{"formula": "Ba2TiSnO6", "sg": "P4/mmm", "case": "+1.8% shear strain between [001] and [110]", "xc": "r2SCAN", "remark": "doubtful", "reciprocal of the direction-averaged inverse hole effective mass [m_0]": 1.165}